First-principles data

crystal  functional  d(Hf–H) in the adsorbate [angstrom]
HfHCp adsorbed on Hf/N-terminated HfN(100)  rev-vdW-DF2  1.99